Simulation summary

r2SCAN run on Ba3Ga(BO3)3 (R-3) finished: electric field gradient V_zz at Ba = -11.5 ×10²¹ V/m², (V_xx − V_yy)/V_zz at the Ba site = 0.41, abs(C_Q) for Ba = 65.5 MHz, frequency of the uppermost Ba NQR line = 33.6 MHz, electric field gradient V_zz at B = 2.72 ×10²¹ V/m², (V_xx − V_yy)/V_zz at the B site = 0.13
r2SCAN run on CrUS3 (Pnma) finished: electric field gradient V_zz at Cr = 0.94 ×10²¹ V/m², (V_xx − V_yy)/V_zz at the Cr site = 0.07, abs(C_Q) for Cr = 3.42 MHz, frequency of the uppermost Cr NQR line = 1.71 MHz
r2SCAN+rVV10 run on C12H16ClN5O2S (P-1) finished: electric field gradient V_zz at S = -20.4 ×10²¹ V/m², (V_xx − V_yy)/V_zz at the S site = 0.41, abs(C_Q) for S = 34.3 MHz, frequency of the uppermost S NQR line = 17.6 MHz, electric field gradient V_zz at Cl = 5.46 ×10²¹ V/m², (V_xx − V_yy)/V_zz at the Cl site = 0.09
r2SCAN run on Hf4Co5Zn (P4/mmm) finished: electric field gradient V_zz at Zn = -1.81 ×10²¹ V/m², (V_xx − V_yy)/V_zz at the Zn site = 0.00, abs(C_Q) for Zn = 5.33 MHz, frequency of the uppermost Zn NQR line = 1.60 MHz
r2SCAN run on PdAsS (P213) finished: electric field gradient V_zz at As = 14.1 ×10²¹ V/m², (V_xx − V_yy)/V_zz at the As site = 0.00, abs(C_Q) for As = 106 MHz, frequency of the uppermost As NQR line = 52.9 MHz, electric field gradient V_zz at S = 7.21 ×10²¹ V/m², (V_xx − V_yy)/V_zz at the S site = 0.00
r2SCAN+rVV10 run on Cs2PbIBrCl2 (I4mm) finished: electric field gradient V_zz at Br = 11.0 ×10²¹ V/m², (V_xx − V_yy)/V_zz at the Br site = 0.00, abs(C_Q) for Br = 81.8 MHz, frequency of the uppermost Br NQR line = 40.9 MHz, electric field gradient V_zz at Cl = 7.88 ×10²¹ V/m², (V_xx − V_yy)/V_zz at the Cl site = 0.22
r2SCAN run on BaCuH3 (Cmc21) finished: electric field gradient V_zz at Ba = 9.14 ×10²¹ V/m², (V_xx − V_yy)/V_zz at the Ba site = 0.25, abs(C_Q) for Ba = 52.2 MHz, frequency of the uppermost Ba NQR line = 26.4 MHz, electric field gradient V_zz at Cu = 2.10 ×10²¹ V/m², (V_xx − V_yy)/V_zz at the Cu site = 0.94
r2SCAN run on Mn4Ge2CN (P-3m1) finished: electric field gradient V_zz at Ge = -15.9 ×10²¹ V/m², (V_xx − V_yy)/V_zz at the Ge site = 0.29, abs(C_Q) for Ge = 75.4 MHz, frequency of the uppermost Ge NQR line = 12.5 MHz, electric field gradient V_zz at C = -0.34 ×10²¹ V/m², (V_xx − V_yy)/V_zz at the C site = 0.02
r2SCAN+rVV10 run on Rh2VTe6 (C2/m) finished: electric field gradient V_zz at Rh = 1.74 ×10²¹ V/m², (V_xx − V_yy)/V_zz at the Rh site = 0.52, electric field gradient V_zz at V = 3.32 ×10²¹ V/m², (V_xx − V_yy)/V_zz at the V site = 0.98, abs(C_Q) for V = 4.18 MHz, frequency of the uppermost V NQR line = 0.803 MHz
r2SCAN run on TiNiPt2 (P4/mmm) finished: electric field gradient V_zz at Ti = -1.16 ×10²¹ V/m², (V_xx − V_yy)/V_zz at the Ti site = 0.00, abs(C_Q) for Ti = 6.91 MHz, frequency of the uppermost Ti NQR line = 1.48 MHz, electric field gradient V_zz at Ni = -2.76 ×10²¹ V/m², (V_xx − V_yy)/V_zz at the Ni site = 0.00
r2SCAN run on Ti5VPt2 (P-4m2) finished: electric field gradient V_zz at V = 2.61 ×10²¹ V/m², (V_xx − V_yy)/V_zz at the V site = 0.00, abs(C_Q) for V = 3.28 MHz, frequency of the uppermost V NQR line = 0.704 MHz
r2SCAN run on Pt5B2 (C2/c) finished: electric field gradient V_zz at B = 0.79 ×10²¹ V/m², (V_xx − V_yy)/V_zz at the B site = 0.39, abs(C_Q) for B = 0.771 MHz, frequency of the uppermost B NQR line = 0.395 MHz